Calculated properties

Sc6AlSn intermetallic [P4/mmm, No. 123]; r²SCAN; N(E) within ~0.2 eV of EF: 1.700 states/eV per atom
Fe8Co intermetallic [I4/mmm, No. 139]; PBEsol; N(E) within ~0.2 eV of EF: 0.856 states/eV per atom; spin polarization near EF: 33.02 %; largest on-site spin moment: 2.369 Bohr magnetons
C3 Ge2 Si4 Sn1 [Imm2, No. 44]; LDA; N(E) within ~0.2 eV of EF: 0.177 states/eV per atom
MoNi4Pd2Zn intermetallic [P-4m2, No. 115]; MGGAC; N(E) within ~0.2 eV of EF: 0.452 states/eV per atom
Pd3Sn4 intermetallic [C2/m, No. 12]; r²SCAN; N(E) within ~0.2 eV of EF: 0.336 states/eV per atom
Mo2Co intermetallic [I4/mcm, No. 140], uniaxial [110] strain of -0.75%; HSE06; N(E) within ~0.2 eV of EF: 0.749 states/eV per atom
Ga4 In1 N2 P2 Sb1 [Cm, No. 8], at 5 GPa; r²SCAN; N(E) within ~0.2 eV of EF: 0.102 states/eV per atom
AsS [Fm-3m]; mBEEF (remark: doubtful); N(E) within ~0.2 eV of EF: 0.645 states/eV per atom
BaYMn4P4 (barium yttrium manganese phosphide) [P4/mmm, No. 123], at 3 GPa; PBEsol; N(E) within ~0.2 eV of EF: 0.754 states/eV per atom; spin polarization near EF: -29.19 %; largest on-site spin moment: 1.319 Bohr magnetons; magneto-crystalline anisotropy energy per atom (positive values indicate an easy axis): 0.087 meV per atom; magnetocrystalline anisotropy energy per unit volume (positive values favor an easy axis): 0.897 MJ/m³; orbital magnetic moment of the most magnetic element: 0.013 Bohr magnetons
HfZrIr2Co2In2 [P-4m2]; PBEsol; N(E) within ~0.2 eV of EF: 0.379 states/eV per atom; spin polarization near EF: 64.67 %; largest on-site spin moment: 0.971 Bohr magnetons; magneto-crystalline anisotropy energy per atom (positive values indicate an easy axis): -0.005 meV per atom; magnetocrystalline anisotropy energy per unit volume (positive values favor an easy axis): -0.053 MJ/m³; orbital magnetic moment of the most magnetic element: 0.026 Bohr magnetons
Ge3 S4 Te2 [P-3m1, No. 164]; optB88-vdW; N(E) within ~0.2 eV of EF: 0.515 states/eV per atom
PdIn [C2/m]; LDA; N(E) within ~0.2 eV of EF: 0.372 states/eV per atom
BaZnPbGa2 intermetallic [Imm2, No. 44]; LDA; N(E) within ~0.2 eV of EF: 0.305 states/eV per atom
Ag4CuNiSn2 intermetallic [Pm, No. 6], uniaxial [100] strain of -0.5%; PBEsol; N(E) within ~0.2 eV of EF: 0.366 states/eV per atom
CoCu2Al4 intermetallic [C2/m, No. 12]; LDA; N(E) within ~0.2 eV of EF: 0.511 states/eV per atom
aluminium monotelluride [Fm-3m, No. 225]; HSE06; N(E) within ~0.2 eV of EF: 0.392 states/eV per atom; average band velocity magnitude at EF: 11.08 10⁵ m/s